Computed values

Crystal  Symmetry  System  lab value  Theory  Remark  Bulk modulus [GPa]
CdS  Cmcm  with the lattice vectors of MnS  unstrained CdS (greenockite, P63mc): bulk modulus = 62.7 GPa (single crystal, 298 K, adiabatic)  PBEsol  -  96
B2 PdIn  -  -  -  LDA  -  155
Al2PAs  R3m  -  -  revPBE+D3(BJ)  -  84
LaFe3Si2  P6/mmm  -  -  PBE  not the ground state  133